Simulation summary

With r²SCAN+rVV10, we obtain for the (21-34) surface of Bi3ScS6 (R-3) a surface energy per unit area of 0.47 J/m².

Calculations on SnIn$_{2}$CaN$_{4}$ (I$\bar{4}$2m) with r²SCAN, without spin-orbit coupling, averaged at 300 K yield a mean hole effective mass m$_{h}$* of 2.21 m_e.

With r²SCAN+rVV10, we obtain for Mg$_{5}$Li$_{6}$Rb$_{4}$H$_{7}$F$_{13}$ (Pmmm) a bulk modulus of 62 GPa.

Calculations on Ga$_{3}$Li$_{2}$N$_{3}$H$_{2}$ (R3m) (temperature: 300) with Boltzmann equation in r²SCAN yield a direction-averaged lattice contribution to the thermal conductivity at 300 K from Boltzmann transport theory at the r2SCAN level of 8.67 W m⁻¹ K⁻¹, a minimum over directions of the r2SCAN lattice thermal conductivity (LTC) at 300 K of 1.80 W m⁻¹ K⁻¹, a r2SCAN anisotropy ratio (max/min) of the lattice thermal conductivity κ$_{L}$ at 300 K of 6.7, a r2SCAN average phonon linewidth-to-frequency ratio at 300 K of 2.5 % and a fractional contribution of intermode tunnelling to κ$_{ph}$ at T = 300 K from the phonon Boltzmann equation in r2SCAN of 3.54 %.

Calculations on Ni14O15 (C2/m) with r2SCAN yield a highest magnetic moment on any atom of 1.59 Bohr magnetons, a magnetisation μ$_{0M}$ of 0.00 T, an abs((N_↑ − N_↓)/(N_↑ + N_↓)) at E$_{F}$ of 0.00 % and an energy gain of the FM state over the most stable alternative spin configuration of -105 meV per magnetic atom.

Calculations on MgS (F$\bar{4}$3m) (temperature: 300, grain: 20) with Boltzmann equation in PET-MAD, on a structure that the potential relaxed and DFT didn't yield a ratio of coherences' conductivity κ$_{C}$ to total lattice thermal conductivity at 300 K (Boltzmann equation, machine-learned force field) of 0.76 %, a four-phonon scattering fraction for heat-carrying phonons at 300 K (BTE, MLIP) of 12.1 %, a cutoff MFP giving half of the total lattice thermal conductivity at 300 K by the BTE with a machine-learned force field of 68.3 nm, a κ$_{L}$ along a at 300 K (MLIP, BTE) of 47.08 W m⁻¹ K⁻¹, a phononic thermal conductivity κ$_{ph}$ parallel to the crystallographic b axis at 300 K from the BTE with a machine learning potential (MLP) of 47.08 W m⁻¹ K⁻¹ and a c-axis κ$_{lat}$ at 300 K from Boltzmann transport with a machine-learned force field of 47.08 W m⁻¹ K⁻¹.

Calculations on Y2O2S (Immm) with r2SCAN yield a modulus of elasticity in shear of 36 GPa and a tensile modulus of 97 GPa.

Calculations on Nb6CuCd (Pm-3) with r2SCAN yield a magnetic moment per atom of 0.00 μB per atom.

With r²SCAN+U, we obtain for SrCo(SO4)2 (R-3) a ΔE$_{f}$ of -2.01 eV/atom.

Calculations on KMg$_{3}$AlSi$_{3}$O$_{12}$H$_{2}$ (P1) with r2SCAN yield a ρ of 2.77 g/cm3, an energy relative to competing phases of -10 meV atom⁻¹ and a cohesive energy of 5.64 eV/atom. In the lab, KMg3AlSi3O12H2 (phlogopite, C2/m) shows a density of 2.784 g/cm³ (X-ray density).

Calculations on TiAg$_{2}$O$_{3}$ (Cmcm) with r²SCAN+U yield a calculated energy band gap of 1.34 eV.

Calculations on TiZr$_{3}$O$_{8}$ (P1) with r2SCAN yield a calculated smallest direct band-gap energy E$_{g}$,dir of 3.67 eV.

With r2SCAN, we obtain for MgO (P6$_{3}$/mmc) (temperature: 300) a lattice contribution to the c-axis thermal conductivity at 300 K from Boltzmann transport theory at the r2SCAN level of 20.05 W m⁻¹ K⁻¹ and a r2SCAN gain in phonon thermal conductivity at 300 K with all elements monoisotopic of 11.9 %. As measured, MgO (Fm-3m) has a thermal conductivity of 36 W/(m K) (filler material).

Calculations on ZnGeO$_{3}$ (P1) with r2SCAN yield a ρ of 6.48 g/cm3, an energy relative to competing phases of 175 meV atom⁻¹ and a cohesive energy of 4.37 eV/atom.

Calculations on CaHgO$_{4}$ (P2$_{1}$/c) with HSE06 yield a calculated smallest direct band-gap energy E$_{g}$,dir of 2.45 eV, a ρ of 6.25 g/cm3 and an energy relative to competing phases of 286 meV atom⁻¹.

With G0W0 with spin-orbit coupling, we obtain for Cd$_{5}$Te$_{4}$S (R3m) a calculated energy band gap of 1.15 eV.

With r2SCAN, we obtain for TiV2O6 (P42/mnm) a bulk modulus of 251 GPa.

With harmonic phonons (r²SCAN+U, with PBEsol+U's Born charges), we obtain for Mn2Ga3AlO8 (R-3m) (element: Al) a lowest ω$_{opt}$(Γ) (r2SCAN+U, < 0 if imaginary) of 138 cm⁻¹, a highest Γ-point phonon frequency without LO-TO splitting (r2SCAN+U) of 722 cm⁻¹, a lowest phonon frequency at cell-doubling wave vectors (r2SCAN+U, negative if imaginary) of 87 cm⁻¹, a lowest phonon frequency ω$_{min}$ in r2SCAN+U (negative if imaginary, otherwise set to 0) of 0 cm⁻¹, a maximum phonon frequency ω$_{max}$ calculated with r²SCAN+U of 724 cm⁻¹ and a mean phonon wavenumber at the r²SCAN+U level of 380 cm⁻¹.

Calculations on NOF$_{3}$ (R3m) with HSE06 yield a calculated smallest direct band-gap energy E$_{g}$,dir of 7.89 eV.

Calculations on MoTiN$_{2}$ (Pmmn) (spin-orbit: if heavy) with r2SCAN yield a r2SCAN resistivity of a square wire of width 8 nm at 300 K, including any spin-orbit correction of 60.9 μΩ·cm.

With r2SCAN, we obtain for NbScN$_{2}$ (P2$_{1}$/m) a ρ of 6.30 g/cm3, an energy relative to competing phases of 137 meV atom⁻¹, a cohesive energy of 6.75 eV/atom and a total DOS at the Fermi energy of 0.32 per eV per atom.

With r²SCANh, we obtain for BiAuCaSr (P4/nmm) a ΔE$_{f}$ of -0.97 eV/atom.

Calculations on SrCN$_{2}$ (Pnnm) with r2SCAN yield a ρ of 3.15 g/cm3, an energy relative to competing phases of -416 meV atom⁻¹ and a cohesive energy of 5.72 eV/atom.

Calculations on Ti$_{6}$NiSr$_{18}$Si$_{2}$O$_{36}$ (Fmmm) with r2SCAN yield a bulk modulus of 135 GPa.

Calculations on SnBeSb$_{2}$ (I$\bar{4}$2d) with AMSET without the carriers' screening of phonons (r²SCAN's bands fitted to HSE06's, with spin-orbit coupling) yield an electron mobility at 600 K (AMSET) of 363 cm2/V·s, an AMSET-calculated power factor (PF) at 600 K, maximised over electron concentration of 47.4 μW/(cm K²), a thermoelectric power from AMSET for 10¹⁹ electrons/cm³ at 600 K of -310 μV K⁻¹, a peak n-type ZT at 600 K with an assumed lattice thermal conductivity of 1.44, an AMSET electron mobility along the second-best axis at 600 K of 491 cm2/V·s and an electron POP scattering rate at 600 K (undoped crystal) of 14.6 per ps.

Calculations on Au$_{3}$Cu$_{2}$Ca (P6/mmm) with PBEsol yield a modulus of elasticity in shear of 42 GPa and a tensile modulus of 113 GPa.

Calculations on CaZr(AsO4)2 (I-4m2) with Boltzmann equation in the hybrid HSE06 yield a HSE06 BTE fraction of phonon thermal conductivity arising from intermode tunneling at 300 K of 4.33 %, a lattice thermal conductivity anisotropy ratio κ$_{max}$/κ$_{min}$ at 300 K (BTE, HSE06) of 1.49, a min. principal κ$_{L}$ (300 K, BTE, HSE06) of 7.29 W m⁻¹ K⁻¹, an avg. phonon linewidth/frequency (300 K, BTE, HSE06) of 1.58 %, an average lattice thermal conductivity at 300 K from the Boltzmann transport equation (HSE06) of 8.49 W m⁻¹ K⁻¹ and an average lattice thermal conductivity at 300 K for a grain size of 20 nm (HSE06) of 3.9 W m⁻¹ K⁻¹.

Calculations on MoCuO$_{4}$-III with the spin-polarised Bethe-Salpeter equation (on G0W0's levels from HSE06) yield a lowest crystal-field (d-d) exciton energy calculated with the BSE of 1.33 eV.

Calculations on PtOsRe$_{8}$ (Pm) with r2SCAN yield a calculated energy band gap of 0.00 eV.

Calculations on Sc$_{4}$Ga$_{4}$Ti$_{7}$GeNb$_{4}$Sb$_{4}$O$_{48}$ (Cm) with r²SCAN with the gap of HSE06, with independent particles yield an imaginary refractive index k of the film at 193 nm of 1.18 and a film n at 193 nm of 2.19.

Calculations on In4Ga3N7 (P31) with HSE06 yield a calculated smallest direct band-gap energy E$_{g}$,dir of 1.32 eV.

With r2SCAN, we obtain for NdYO$_{4}$ (Cm) a ρ of 6.00 g/cm3 and an energy relative to competing phases of 15 meV atom⁻¹.